Formula	System	Method	Remark	Result
Cu self-diffusion in bulk Cu	-	r2SCAN+rVV10	the same calculation in r2SCAN missed its lab check	migration barrier of the Cu vacancy 0.83 eV; migration barrier of the Cu self-interstitial 0.14 eV
Cu self-diffusion along the coincidence interface of Cu(111) with N-terminated TiN(111)	4:3 coincidence cell, rotation angle 30°, TiN strained by -2.4% and -2.4%	r2SCAN meta-GGA	this method missed its lab check; an idealized interface; may depend on the cell's width	migration barrier of the Cu vacancy (along [-101]) 0.48 eV; migration barrier of the Cu vacancy (along [1-21]) 0.48 eV; migration barrier of the Cu self-interstitial (along [-101]) 0.08 eV; migration barrier of the Cu self-interstitial (along [1-21]) 0.08 eV